At the PET-OMat-S (machine-learned potential) level, Pb4VTaNb2Sb4 [I4mm, no. 107] (remark: without LO-TO splitting) shows a top zone-centre optical mode of 210 1/cm.
According to MACE-MPA-0 (machine-learned potential), VNa3Se4 [Immm, no. 71] (remark: without LO-TO splitting) has a top zone-centre optical mode of 368 1/cm.